{"formula": "ordered Ga0.25Sc0.5Al0.25N", "sg": "Pm, No. 6", "xc": "LAK", "remark": "doubtful: it includes the strain energy of another functional's geometry", "energy of mixing from GaAl3N4 and GaSc3N4 in the Pm structure [meV/atom]": 61.25}